compound  system  functional  remark  ΔH_298 with respect to the isolated reactants [kJ/mol]
the reactant complex of the gas-phase abstraction TaH3Cp2 + H → TaH2Cp2 + H2  doublet  r2SCAN-D4//ωB97X-D3(BJ)  not checked against measurements; strong spin-orbit coupling is left out  -3.2